Calculated properties

[r2SCAN+D4] orthorhombic Bi2SeS2 in Pnma: computed band gap = 1.49 eV
[r2SCAN+rVV10] cubic BN(110)/orthorhombic MgTi2O5(001) interface: work of separation = 1.85 J/m², shortest distance across = 1.48 Å, interface dipole = 1.99 eV
[r2SCAN+rVV10] hexagonal VB2(10-12)/monoclinic YTaO4(11-1) interface, fit 2 (remark: this method failed a lab check: work of separation): work of separation = 1.80 J/m²
[r2SCAN+rVV10] hexagonal Ti2AlC(0001)/4H SiC(0001)A interface (remark: this method failed a lab check: work of separation): work of separation = 5.38 J/m²